DFT results

DFT (PBEsol) predicts that the (100) surface of Mg4RhCu (I422) (9.5 Å film) has a density of states within about 0.2 eV of the Fermi energy of 0.413 states/eV per atom.